Relaxed structures from a DFT study of W on Si's site near the interface of SiO2 on Si(001) (model 3)

They can include metastable forms and reference structures, such as a clean host or a free molecule. Learned potentials proposed many of the starting structures, and made any amorphous part.

A periodic cell (H6O69Si132W, charge -1, net moment 1 μB), relaxed in r2SCAN:
208
Lattice="10.8886 0 0 0 10.8886 0 0.5359 0.1607 30.0152" pbc="T T T"
O 2.804 8.148 0.208
O 8.306 2.744 0.323
Si 4.42 4.239 0.609
Si 1.342 1.314 0.729
Si 1.62 7.082 0.657
Si 7.461 7.4 0.837
Si 9.136 9.136 0.783
Si 3.966 9.18 0.776
Si 9.457 3.79 0.892
Si 7.194 1.729 1.002
Si 2.806 5.42 1.897
Si 2.881 0.043 1.966
Si 8.363 5.552 2.025
Si 0.084 8.244 2.009
Si 5.599 8.144 2.097
Si 8.267 10.872 2.126
Si 0.068 2.605 2.207
Si 5.644 2.964 2.183
Si 4.234 1.436 3.355
Si 1.495 4.081 3.367
Si 4.211 6.729 3.367
Si 9.734 6.829 3.438
Si 1.486 9.596 3.367
Si 9.625 1.278 3.55
Si 7.011 4.268 3.512
Si 6.854 9.582 3.481
Si 2.859 2.749 4.739
Si 2.858 8.177 4.675
Si 8.296 8.194 4.746
Si 5.539 0.086 4.794
Si 8.305 2.766 4.792
Si 0.181 5.45 4.77
Si 5.565 5.506 4.839
Si 0.156 10.863 4.835
Si 1.502 1.393 6.128
Si 6.93 1.42 6.146
Si 4.217 4.094 6.135
Si 9.694 4.098 6.134
Si 1.534 6.833 6.103
Si 4.182 9.552 6.091
Si 6.942 6.875 6.156
Si 9.652 9.516 6.151
Si 0.147 2.739 7.492
Si 5.575 2.758 7.494
Si 2.875 5.476 7.477
Si 8.31 5.463 7.457
Si 0.143 8.158 7.464
Si 5.564 8.236 7.477
Si 2.842 10.903 7.464
Si 8.301 10.923 7.471
Si 4.205 1.386 8.811
Si 1.516 4.1 8.831
Si 6.956 4.114 8.835
Si 4.23 6.846 8.845
Si 9.678 6.802 8.821
Si 1.482 9.539 8.822
Si 6.924 9.585 8.84
Si 9.66 1.383 8.852
Si 8.295 8.173 10.128
Si 5.552 0.066 10.175
Si 2.88 2.745 10.181
Si 8.298 2.751 10.203
Si 11.034 5.439 10.169
Si 5.606 5.477 10.183
Si 2.848 8.204 10.186
Si 11.023 10.892 10.186
Si 1.522 1.37 11.524
Si 4.255 4.107 11.543
Si 1.51 6.787 11.523
Si 6.971 6.833 11.541
Si 9.63 9.511 11.501
Si 4.196 9.605 11.532
Si 6.883 1.422 11.556
Si 9.684 4.104 11.556
Si 10.966 8.099 12.825
Si 5.584 8.237 12.812
Si 8.218 10.86 12.805
Si 11.063 2.722 12.862
Si 2.915 5.466 12.888
Si 8.329 5.469 12.92
Si 2.855 10.94 12.947
Si 5.571 2.794 12.987
Si 9.599 1.327 14.068
Si 1.436 9.444 14.121
Si 1.571 4.07 14.223
Si 4.282 6.91 14.202
Si 6.892 9.539 14.248
Si 6.978 4.175 14.345
Si 9.673 6.804 14.328
Si 4.21 1.427 14.374
Si 10.89 10.762 15.369
Si 8.383 2.69 15.534
Si 2.817 8.191 15.52
Si 11.11 5.403 15.589
Si 5.767 5.775 15.64
Si 8.274 8.212 15.629
Si 3.06 2.993 15.742
Si 5.587 10.915 15.666
O 1.087 0.898 16.06
Si 10.125 3.653 16.78
Si 7.269 1.156 16.916
Si 4.22 4.649 16.854
Si 1.794 6.577 16.889
Si 4.011 9.644 16.887
Si 9.413 9.773 16.895
Si 0.844 2.014 17.207
O 2.356 2.614 17.238
Si 6.92 7.142 17.233
O 3.018 5.624 17.43
O 8.354 10.919 17.435
H 3.113 10.572 17.632
O 5.007 4.013 18.134
O 6.734 1.983 18.225
H 9.747 4.016 18.16
O 1.077 7.217 18.21
O 9.991 9.006 18.233
Si 5.394 8.542 18.37
O 0.344 1.192 18.512
Si 6.304 3.403 18.864
O 7.559 4.441 18.867
O 9.555 6.44 18.941
Si 10.611 7.682 18.943
Si 7.977 6.011 19.088
O 6.021 9.815 19.233
O 4.785 7.525 19.524
Si 10.918 1.231 20.088
O 9.319 1.164 20.408
O 5.835 3.132 20.375
O 11.021 8.123 20.449
O 0.643 2.608 20.639
O 4.655 0.788 20.706
O 7.687 6.282 20.679
Si 5.659 10.412 20.699
O 0.688 10.777 20.736
O 3.234 2.953 20.966
Si 4.574 7.679 21.127
Si 4.696 2.335 21.192
O 1.587 4.965 21.385
Si 10.915 9.441 21.38
O 7.03 10.933 21.362
Si 1.765 3.342 21.533
O 3.05 7.261 21.472
O 4.928 9.216 21.528
Si 8.598 0.283 21.571
O 9.335 9.73 21.63
O 5.523 6.7 21.987
Si 7.002 6.076 22.134
Si 2.338 6.068 22.302
O 6.927 4.525 22.612
O 5.161 2.491 22.738
O 0.766 9.173 22.783
O 8.81 1.059 22.969
O 1.505 2.807 23.031
O 3.467 5.23 23.106
O 7.784 6.89 23.292
O 1.356 6.7 23.411
Si 6.153 3.466 23.574
H 1.936 3.217 23.791
Si 0.675 8.061 23.947
O 10.044 7.711 24.274
Si 8.096 1.202 24.407
O 7.177 2.531 24.398
O 7.209 10.733 24.643
O 5.287 4.304 24.657
Si 3.86 5.056 24.657
Si 8.598 7.164 24.659
O 5.381 8.64 25.208
O 2.668 4.129 25.264
O 1.375 8.625 25.27
O 3.906 6.478 25.401
O 9.266 1.408 25.507
O 8.722 5.788 25.514
O 7.905 8.335 25.547
Si 6.749 9.466 25.551
H 2.716 10.723 25.743
O 0.725 2.629 26.191
Si 4.538 7.696 26.254
Si 2.146 9.527 26.371
Si 10.1 2.204 26.645
Si 1.999 3.532 26.615
O 3.356 8.576 26.93
O 9.313 3.59 26.982
Si 8.933 5.174 27.003
O 6.391 10.104 26.99
O 3.148 2.646 27.335
O 5.082 4.477 27.36
O 5.499 7.054 27.409
O 5.693 1.902 27.515
O 1.109 9.991 27.528
O 1.581 4.763 27.566
O 10.146 6.003 27.722
O 7.547 5.373 27.806
O 10.276 1.153 27.869
Si 4.604 3.033 27.937
Si 5.976 5.644 28.064
W 6.07 0.297 28.459
Si 0.555 5.506 28.575
Si 11.04 10.783 28.574
O 9.972 9.742 29.218
O 1.37 6.693 29.315
H 7.692 7.319 29.422
O 4.492 3.246 29.54
O 5.44 9.802 29.511
O 10.899 4.423 29.631
O 5.705 5.545 29.672
O 1.014 0.425 29.822
H 2.455 2.462 29.825
O 6.745 1.267 29.861

A periodic cell (H6O69Si132W, charge -1, net moment 1 μB), relaxed in r2SCAN:
208
Lattice="10.8886 0 0 0 10.8886 0 0.5359 0.1607 30.0152" pbc="T T T"
O 2.728 8.17 0.247
O 8.382 2.853 0.357
Si 4.389 4.19 0.669
Si 1.556 7.102 0.68
Si 3.85 9.27 0.725
Si 1.303 1.331 0.764
Si 7.235 1.78 0.827
Si 7.446 7.424 0.809
Si 9.113 9.158 0.776
Si 9.516 3.887 0.925
Si 2.774 5.435 1.89
Si 2.825 0.071 2.022
Si 8.347 5.601 2.035
Si 5.558 8.227 1.988
Si 0.039 8.266 2.033
Si 8.224 0.03 2.058
Si 5.657 2.896 2.14
Si 0.068 2.652 2.237
Si 4.189 6.792 3.302
Si 4.225 1.443 3.368
Si 1.493 4.114 3.391
Si 1.436 9.614 3.393
Si 6.82 9.62 3.426
Si 9.581 1.307 3.518
Si 6.987 4.258 3.467
Si 9.697 6.864 3.463
Si 2.856 2.773 4.743
Si 2.834 8.195 4.665
Si 8.25 8.238 4.729
Si 5.521 0.089 4.79
Si 8.278 2.788 4.781
Si 0.154 5.473 4.775
Si 5.539 5.533 4.773
Si 0.103 10.898 4.83
Si 1.478 1.413 6.113
Si 6.908 1.436 6.134
Si 4.207 4.133 6.115
Si 9.67 4.112 6.128
Si 1.514 6.852 6.099
Si 6.91 6.889 6.122
Si 9.612 9.544 6.145
Si 4.16 9.56 6.084
Si 8.282 5.483 7.437
Si 11.005 8.181 7.447
Si 2.817 10.919 7.449
Si 8.272 0.054 7.472
Si 5.555 2.783 7.476
Si 11.015 2.755 7.484
Si 2.855 5.493 7.469
Si 5.54 8.239 7.464
Si 4.184 1.405 8.792
Si 9.64 1.397 8.846
Si 1.498 4.114 8.821
Si 6.938 4.129 8.822
Si 9.655 6.817 8.803
Si 4.209 6.857 8.839
Si 1.459 9.554 8.809
Si 6.899 9.592 8.829
Si 8.276 8.184 10.117
Si 5.529 0.078 10.159
Si 2.86 2.756 10.17
Si 8.278 2.766 10.193
Si 5.586 5.484 10.172
Si 11.012 5.453 10.154
Si 2.825 8.216 10.174
Si 11.003 10.903 10.177
Si 1.505 1.377 11.513
Si 6.867 1.428 11.544
Si 4.239 4.112 11.532
Si 9.668 4.112 11.543
Si 1.49 6.796 11.511
Si 6.955 6.838 11.527
Si 9.614 9.519 11.492
Si 4.175 9.615 11.518
Si 11.045 2.728 12.849
Si 10.952 8.108 12.816
Si 5.567 8.242 12.794
Si 8.207 10.868 12.796
Si 2.896 5.471 12.874
Si 8.312 5.472 12.907
Si 2.837 10.946 12.936
Si 5.553 2.796 12.976
Si 9.592 1.33 14.066
Si 1.423 9.452 14.116
Si 1.556 4.069 14.208
Si 4.268 6.912 14.184
Si 6.878 9.539 14.229
Si 6.965 4.172 14.331
Si 9.661 6.804 14.312
Si 4.192 1.426 14.364
Si 10.875 10.758 15.375
Si 8.368 2.689 15.529
Si 2.81 8.194 15.506
Si 11.096 5.4 15.572
Si 5.748 5.768 15.62
Si 8.257 8.205 15.607
Si 5.573 10.91 15.649
Si 3.038 2.988 15.731
O 1.065 0.865 16.115
Si 10.114 3.65 16.769
Si 4.205 4.641 16.839
Si 7.253 1.145 16.901
Si 1.787 6.573 16.862
Si 4.01 9.637 16.883
Si 9.391 9.759 16.883
Si 0.826 2.015 17.228
O 2.338 2.617 17.231
Si 6.911 7.128 17.204
O 3.007 5.621 17.412
O 8.339 10.91 17.424
H 3.115 10.563 17.633
O 4.985 3.999 18.12
H 9.748 4.019 18.149
O 6.701 1.956 18.212
O 1.069 7.218 18.178
O 9.972 8.993 18.221
Si 5.404 8.531 18.355
O 11.218 1.249 18.568
Si 6.282 3.382 18.844
O 7.545 4.409 18.813
O 9.55 6.416 18.891
Si 10.6 7.663 18.914
Si 7.974 5.977 19.037
O 6.035 9.792 19.233
O 4.802 7.5 19.501
Si 10.915 1.215 20.145
O 5.827 3.121 20.362
O 11.017 8.079 20.424
O 9.319 1.14 20.485
O 7.695 6.223 20.631
O 4.674 0.765 20.705
Si 5.666 10.381 20.701
O 0.683 10.731 20.73
O 0.642 2.563 20.764
O 3.242 2.919 20.989
Si 4.595 7.642 21.103
Si 4.712 2.31 21.198
O 3.079 7.199 21.447
Si 10.918 9.387 21.366
O 7.031 10.882 21.394
O 1.605 4.92 21.491
O 4.921 9.183 21.514
Si 8.6 0.215 21.617
Si 1.795 3.296 21.616
O 9.337 9.662 21.623
O 5.562 6.679 21.96
Si 7.023 6.013 22.088
Si 2.412 6.033 22.346
O 6.935 4.468 22.578
O 5.187 2.453 22.743
O 0.781 9.113 22.76
O 8.814 0.914 23.053
O 1.606 2.753 23.122
O 3.571 5.215 23.125
O 7.842 6.798 23.235
O 1.513 6.707 23.498
Si 6.186 3.425 23.575
H 2.037 3.197 23.861
Si 0.717 8.031 23.953
O 10.106 7.563 24.214
O 7.219 2.496 24.394
Si 8.134 1.171 24.488
Si 8.652 7.048 24.6
O 5.358 4.267 24.683
Si 3.969 5.085 24.682
O 7.25 10.748 24.9
O 2.744 4.223 25.319
O 1.307 8.682 25.289
O 4.13 6.539 25.357
O 9.326 1.444 25.541
O 8.742 5.692 25.49
O 7.969 8.222 25.465
O 5.459 8.838 25.654
Si 6.97 9.428 25.802
H 2.8 10.653 25.83
O 0.715 2.761 26.176
Si 4.561 7.698 26.406
Si 2.132 9.49 26.422
Si 1.986 3.65 26.634
Si 10.138 2.252 26.679
Si 8.915 5.165 27.018
O 3.251 8.443 26.99
O 9.3 3.588 27.065
O 3.032 2.725 27.43
O 5.092 4.387 27.427
O 7.203 9.867 27.357
O 1.557 4.916 27.531
O 5.396 1.698 27.582
O 5.421 6.997 27.59
O 1.119 9.999 27.576
O 10.087 6.042 27.743
O 7.521 5.381 27.791
O 10.353 1.2 27.894
Si 4.526 2.971 28.015
Si 5.961 5.566 28.138
W 6.22 0.16 28.439
Si 0.526 5.595 28.575
Si 11.046 10.797 28.608
O 9.944 9.769 29.209
O 1.301 6.804 29.313
O 4.906 10.046 29.29
O 7.098 1.523 29.421
H 7.709 7.306 29.394
O 4.434 3.192 29.619
O 10.961 4.497 29.655
O 5.745 5.45 29.745
H 2.391 2.441 29.814
O 0.981 0.397 29.901

A periodic cell (H6O69Si132W, charge -2), relaxed in r2SCAN:
208
Lattice="10.8886 0 0 0 10.8886 0 0.5359 0.1607 30.0152" pbc="T T T"
O 2.871 8.263 0.102
O 8.337 2.711 0.221
Si 4.058 9.389 0.532
Si 1.701 7.214 0.613
Si 1.356 1.228 0.731
Si 4.311 4.41 0.737
Si 7.247 1.569 0.754
Si 9.461 3.774 0.806
Si 7.481 7.424 0.802
Si 9.141 9.163 0.778
Si 5.615 2.829 1.938
Si 2.9 0.014 1.984
Si 8.36 5.537 1.956
Si 2.84 5.648 2.023
Si 0.108 8.277 1.974
Si 5.621 8.296 1.967
Si 8.336 0.038 2.138
Si 0.122 2.656 2.135
Si 4.256 1.438 3.309
Si 1.519 4.15 3.337
Si 6.959 4.186 3.34
Si 9.75 6.82 3.37
Si 4.276 6.926 3.377
Si 1.486 9.606 3.375
Si 6.888 9.629 3.437
Si 9.701 1.335 3.525
Si 2.883 2.78 4.689
Si 8.303 2.793 4.725
Si 5.601 5.515 4.728
Si 8.321 8.201 4.691
Si 2.871 8.251 4.719
Si 5.559 0.105 4.768
Si 0.182 5.474 4.753
Si 0.184 10.896 4.833
Si 1.532 1.427 6.108
Si 6.95 1.445 6.109
Si 4.238 4.138 6.075
Si 9.682 4.122 6.098
Si 1.541 6.854 6.09
Si 6.967 6.867 6.095
Si 9.662 9.537 6.118
Si 4.204 9.607 6.108
Si 8.304 0.045 7.447
Si 8.32 5.484 7.442
Si 0.147 8.183 7.446
Si 5.582 8.231 7.438
Si 2.859 0.059 7.473
Si 0.147 2.758 7.457
Si 5.59 2.791 7.45
Si 2.885 5.489 7.45
Si 4.229 1.424 8.8
Si 9.669 1.392 8.828
Si 1.521 4.114 8.806
Si 6.965 4.129 8.816
Si 9.69 6.82 8.809
Si 4.241 6.857 8.823
Si 1.492 9.558 8.806
Si 6.932 9.587 8.816
Si 8.304 8.184 10.113
Si 5.561 0.073 10.151
Si 2.884 2.764 10.164
Si 8.3 2.757 10.182
Si 11.045 5.45 10.152
Si 5.61 5.485 10.164
Si 2.856 8.211 10.165
Si 11.027 10.901 10.167
Si 1.53 1.376 11.502
Si 6.889 1.423 11.546
Si 4.258 4.118 11.528
Si 9.69 4.108 11.535
Si 1.519 6.794 11.513
Si 6.978 6.839 11.521
Si 9.638 9.52 11.489
Si 4.199 9.616 11.512
Si 11.068 2.723 12.836
Si 10.968 8.107 12.81
Si 5.584 8.24 12.787
Si 8.228 10.859 12.793
Si 2.92 5.467 12.875
Si 8.33 5.468 12.894
Si 2.855 10.943 12.926
Si 5.563 2.794 12.967
Si 9.616 1.321 14.054
Si 1.439 9.452 14.11
Si 1.577 4.058 14.204
Si 4.288 6.911 14.185
Si 6.894 9.532 14.229
Si 6.979 4.168 14.319
Si 9.67 6.801 14.306
Si 4.197 1.428 14.364
Si 10.878 10.744 15.368
Si 8.383 2.681 15.503
Si 2.823 8.19 15.496
Si 11.108 5.393 15.553
Si 5.76 5.753 15.619
Si 8.254 8.184 15.617
Si 5.586 10.911 15.637
Si 3.031 2.97 15.75
O 1.048 0.847 16.145
Si 10.11 3.655 16.753
Si 4.211 4.629 16.837
Si 1.794 6.566 16.848
Si 7.268 1.147 16.886
Si 4.022 9.639 16.867
Si 9.39 9.745 16.876
Si 0.799 2.005 17.245
O 2.317 2.603 17.248
Si 6.91 7.105 17.23
O 3.014 5.616 17.406
O 8.344 10.905 17.419
H 3.129 10.564 17.621
O 5.001 4.01 18.128
H 9.714 4.041 18.121
O 6.73 1.974 18.195
O 1.063 7.2 18.163
O 9.976 8.986 18.221
Si 5.385 8.513 18.35
O 11.15 1.248 18.582
Si 6.289 3.38 18.856
O 7.544 4.418 18.895
O 9.548 6.418 18.929
Si 10.607 7.658 18.915
Si 7.975 5.987 19.107
O 6.03 9.756 19.248
O 4.73 7.496 19.481
Si 10.882 1.203 20.168
O 5.812 3.076 20.358
O 11.051 8.074 20.417
O 9.301 1.133 20.584
O 4.661 0.72 20.714
O 7.732 6.243 20.715
Si 5.655 10.335 20.717
O 0.671 10.723 20.738
O 0.632 2.552 20.755
O 3.232 2.883 21.002
Si 4.545 7.606 21.089
Si 4.702 2.268 21.199
Si 10.924 9.369 21.373
O 7.016 10.834 21.417
O 1.582 4.898 21.468
O 3.028 7.192 21.461
O 4.911 9.133 21.523
Si 1.782 3.277 21.614
O 9.334 9.614 21.607
Si 8.582 0.156 21.676
O 5.499 6.591 21.895
Si 6.979 6.005 22.137
Si 2.357 6.016 22.347
O 6.939 4.444 22.598
O 5.198 2.408 22.736
O 0.777 9.097 22.773
O 1.575 2.736 23.116
O 3.523 5.186 23.106
O 8.761 0.757 23.159
O 7.632 6.827 23.366
O 1.421 6.666 23.484
Si 6.19 3.379 23.577
H 2.002 3.168 23.866
Si 0.621 7.994 23.948
O 9.97 7.587 24.08
O 7.212 2.449 24.405
Si 8.099 1.108 24.587
O 5.33 4.204 24.67
Si 3.944 5.021 24.653
Si 8.565 7.099 24.659
O 7.194 10.751 25.117
O 2.722 4.151 25.276
O 4.122 6.455 25.335
O 1.131 8.575 25.342
O 8.762 5.731 25.517
O 9.315 1.437 25.593
O 7.969 8.262 25.613
O 5.422 8.738 25.638
H 2.705 10.486 25.646
Si 6.873 9.401 25.988
O 0.726 2.712 26.182
Si 4.514 7.617 26.395
Si 2.075 9.399 26.391
Si 1.998 3.603 26.618
Si 10.146 2.242 26.717
O 3.141 8.278 26.919
Si 8.963 5.195 27.039
O 9.339 3.611 27.071
O 3.082 2.703 27.398
O 5.213 4.276 27.535
O 1.59 4.885 27.499
O 5.377 6.918 27.582
O 6.876 9.788 27.561
O 1.112 9.98 27.558
O 10.156 6.065 27.742
O 7.575 5.421 27.82
O 4.205 10.599 27.799
O 10.385 1.202 27.935
Si 6.009 5.545 28.177
Si 4.343 3.129 28.318
Si 0.59 5.572 28.569
Si 11.049 10.758 28.611
W 5.683 10.88 28.634
O 5.239 1.892 28.742
O 9.935 9.733 29.195
O 1.413 6.736 29.33
H 7.733 7.384 29.377
O 7.261 0.718 29.609
O 10.945 4.438 29.581
H 2.482 2.185 29.681
O 3.825 3.876 29.667
O 5.843 5.502 29.795
O 0.962 0.295 29.944

A periodic cell (H6O69Si132W, charge -2), relaxed in r2SCAN:
208
Lattice="10.8886 0 0 0 10.8886 0 0.5359 0.1607 30.0152" pbc="T T T"
O 2.802 8.147 0.216
O 8.303 2.744 0.332
Si 4.423 4.239 0.627
Si 1.621 7.082 0.681
Si 1.348 1.321 0.751
Si 9.138 9.136 0.807
Si 3.959 9.179 0.8
Si 9.453 3.787 0.914
Si 7.465 7.404 0.86
Si 7.196 1.732 1.03
Si 2.808 5.418 1.91
Si 2.878 0.041 1.985
Si 8.365 5.552 2.041
Si 0.083 8.243 2.027
Si 5.598 8.146 2.112
Si 8.267 10.87 2.144
Si 0.062 2.6 2.223
Si 5.643 2.969 2.202
Si 4.231 1.438 3.37
Si 1.495 4.077 3.378
Si 4.209 6.729 3.382
Si 1.485 9.594 3.386
Si 7.011 4.273 3.53
Si 9.734 6.829 3.456
Si 6.852 9.583 3.499
Si 9.621 1.276 3.57
Si 2.858 2.749 4.748
Si 2.858 8.176 4.682
Si 5.536 0.088 4.803
Si 8.302 2.768 4.798
Si 0.183 5.446 4.777
Si 8.296 8.194 4.75
Si 0.154 10.861 4.847
Si 5.563 5.511 4.85
Si 1.502 1.392 6.137
Si 4.215 4.095 6.143
Si 9.694 4.095 6.142
Si 1.535 6.831 6.11
Si 4.18 9.551 6.099
Si 6.929 1.423 6.153
Si 6.944 6.879 6.167
Si 9.649 9.513 6.16
Si 0.146 2.738 7.494
Si 5.573 2.759 7.495
Si 2.875 5.476 7.48
Si 8.312 5.462 7.457
Si 0.141 8.155 7.463
Si 5.563 8.239 7.48
Si 2.841 10.901 7.466
Si 8.299 10.923 7.471
Si 4.204 1.386 8.811
Si 1.516 4.1 8.833
Si 6.957 4.113 8.835
Si 4.229 6.848 8.847
Si 9.677 6.801 8.823
Si 1.48 9.536 8.822
Si 6.923 9.587 8.844
Si 9.657 1.383 8.854
Si 8.295 8.173 10.12
Si 5.549 0.069 10.171
Si 2.88 2.745 10.174
Si 8.296 2.751 10.198
Si 11.034 5.437 10.165
Si 5.606 5.476 10.175
Si 2.846 8.204 10.18
Si 11.02 10.889 10.179
Si 1.521 1.369 11.513
Si 4.256 4.106 11.534
Si 9.683 4.102 11.549
Si 1.51 6.785 11.519
Si 6.972 6.833 11.533
Si 9.629 9.509 11.496
Si 4.191 9.608 11.524
Si 6.88 1.425 11.553
Si 11.062 2.721 12.845
Si 10.964 8.099 12.811
Si 5.581 8.238 12.795
Si 8.218 10.859 12.791
Si 2.917 5.464 12.873
Si 8.328 5.468 12.905
Si 2.852 10.94 12.933
Si 5.567 2.796 12.975
Si 9.601 1.324 14.053
Si 1.433 9.445 14.108
Si 1.573 4.066 14.204
Si 4.28 6.912 14.186
Si 6.887 9.54 14.232
Si 6.977 4.174 14.331
Si 9.671 6.804 14.313
Si 4.203 1.43 14.36
Si 10.885 10.758 15.351
Si 8.383 2.687 15.512
Si 2.815 8.192 15.501
Si 11.111 5.402 15.564
Si 5.764 5.775 15.62
Si 8.268 8.209 15.61
Si 5.583 10.917 15.647
Si 3.056 2.994 15.724
O 1.08 0.884 16.064
Si 10.121 3.655 16.757
Si 4.218 4.651 16.834
Si 7.268 1.157 16.894
Si 1.792 6.576 16.865
Si 4.011 9.643 16.869
Si 9.404 9.771 16.873
Si 0.838 2.018 17.19
O 2.351 2.615 17.224
Si 6.915 7.14 17.217
O 3.016 5.626 17.418
O 8.349 10.918 17.424
H 3.115 10.567 17.623
O 5.003 4.017 18.122
H 9.745 4.02 18.138
O 6.733 1.984 18.209
O 1.072 7.214 18.191
O 9.985 9.008 18.219
Si 5.392 8.539 18.353
O 0.343 1.214 18.514
Si 6.3 3.403 18.845
O 7.555 4.44 18.865
O 9.551 6.441 18.935
Si 10.608 7.683 18.921
Si 7.972 6.014 19.073
O 6.02 9.809 19.228
O 4.782 7.526 19.518
Si 10.915 1.235 20.084
O 9.316 1.166 20.41
O 5.832 3.13 20.36
O 11.023 8.123 20.43
O 4.654 0.786 20.701
O 0.638 2.605 20.662
O 7.688 6.282 20.673
Si 5.658 10.408 20.689
O 0.684 10.777 20.726
O 3.232 2.949 20.967
Si 4.575 7.678 21.119
Si 4.699 2.334 21.181
O 1.589 4.961 21.399
Si 10.913 9.437 21.362
O 7.027 10.931 21.359
Si 1.768 3.337 21.544
O 3.053 7.256 21.473
O 4.925 9.216 21.523
Si 8.596 0.278 21.567
O 9.332 9.723 21.616
O 5.526 6.704 21.983
Si 7.005 6.077 22.127
Si 2.343 6.068 22.309
O 6.925 4.527 22.607
O 5.166 2.49 22.728
O 0.762 9.169 22.767
O 8.811 1.043 22.971
O 1.522 2.803 23.045
O 3.47 5.231 23.115
O 7.787 6.886 23.291
O 1.361 6.705 23.415
Si 6.155 3.465 23.567
H 1.947 3.221 23.803
Si 0.675 8.067 23.941
O 10.043 7.716 24.268
Si 8.101 1.2 24.409
O 7.183 2.53 24.387
O 5.288 4.294 24.656
Si 3.865 5.054 24.667
Si 8.599 7.165 24.659
O 7.211 10.736 24.656
O 5.382 8.647 25.224
O 2.669 4.135 25.276
O 1.375 8.642 25.259
O 3.919 6.478 25.404
O 9.275 1.417 25.501
O 8.732 5.792 25.516
O 7.906 8.336 25.545
Si 6.752 9.47 25.57
H 2.723 10.724 25.757
O 0.732 2.632 26.204
Si 4.541 7.697 26.267
Si 2.143 9.528 26.377
Si 2.006 3.533 26.633
Si 10.103 2.206 26.651
O 3.347 8.568 26.932
O 9.315 3.593 26.979
Si 8.941 5.179 27.01
O 6.404 10.104 27.009
O 3.161 2.646 27.338
O 5.093 4.477 27.364
O 5.499 7.055 27.421
O 5.707 1.903 27.524
O 1.099 9.99 27.525
O 1.586 4.76 27.585
O 10.158 6.003 27.723
O 7.553 5.382 27.805
O 10.271 1.15 27.867
Si 4.617 3.032 27.948
Si 5.981 5.644 28.078
W 6.074 0.298 28.486
Si 0.558 5.504 28.596
Si 11.042 10.788 28.586
O 9.982 9.752 29.239
O 1.372 6.691 29.332
H 7.69 7.321 29.446
O 4.5 3.251 29.546
O 5.428 9.807 29.526
O 10.887 4.42 29.64
O 5.713 5.542 29.681
O 1.038 0.447 29.806
O 6.745 1.27 29.882
H 2.47 2.481 29.866
